Computed values

## tin(II) selenide, ultrathin sheet, on the lattice of GeSe
hybrid DFT (HSE06) results
electron affinity: 3.11 eV

## ordered In0.5Ga0.5Se, ultrathin sheet, +1.6% uniaxial strain along a shortest lattice vector
DFT (LDA) results
remark: doubtful
electron affinity: 4.37 eV

## cuprous iodide, ultrathin sheet
DFT (r2SCAN) results
electron affinity: 2.34 eV

## Bi5SbTe9, sheet, +0.5% biaxial strain in its plane
r²SCAN+rVV10 results
electron affinity: 4.37 eV

## tungsten disulphide, ultrathin sheet
DFT (r2SCAN) results
electron affinity: 4.03 eV

## BN, sheet
HSEsol results
electron affinity: 0.92 eV

## MoSe2, sheet, +0.5% uniaxial strain in its plane, at right angles to a shortest lattice vector
DFT-PBEsol results
electron affinity: 3.82 eV

## SnS, sheet, +1.5% biaxial strain in its plane
DFT-PBE results
electron affinity: 3.16 eV

## ordered Sn0.375Ge0.625S0.5Se0.5, ultrathin sheet, +1% biaxial strain in its plane
LDA+SOC results
remark: doubtful
electron affinity: 4.24 eV

## stannous oxide, ultrathin sheet
DFT-PBEsol results
electron affinity: 2.52 eV

## strontium tin oxide (Sr5SnO6), ultrathin sheet
HSE06@PBE results
remark: doubtful
electron affinity: 0.95 eV

## AsBiSTe2, ultrathin sheet, on the lattice of BiSbSTe2
HSE06@PBE results
remark: doubtful
electron affinity: 4.49 eV

## bismuth trisulfide, ultrathin sheet, +1% biaxial strain in its plane
PBEsol+D3(BJ) results
electron affinity: 4.47 eV

## GeSe6Sn2, ultrathin sheet
r²SCAN+D3(BJ) results
electron affinity: 5.38 eV

## platinum palladium sulfide (PtPdS4), ultrathin sheet
rev-vdW-DF2 results
electron affinity: 5.05 eV

## ordered Hf0.5Ti0.5Se2, ultrathin sheet
DFT (r2SCAN) results
electron affinity: 5.36 eV